DFT results

According to the RPA on formation and cohesion (on r²SCAN's orbitals), hexagonal TiTa2GeC2 (space group P6_3/mmc, hexagonal) has a RPA cohesive energy of 7.17 eV per atom.
At the the RPA on formation and cohesion (on r²SCAN's orbitals) level, Hf3Zr3Os2 (space group P4/mmm) shows a RPA cohesive energy of 7.09 eV per atom.
At the the RPA on formation and cohesion (on r²SCAN's orbitals) level, rock-salt ZrN (space group Fm-3m) shows a RPA cohesive energy of 7.20 eV per atom. Measurements on ZrN (Fm-3m) find a cohesive energy of 7.52 eV per atom (NaCl type).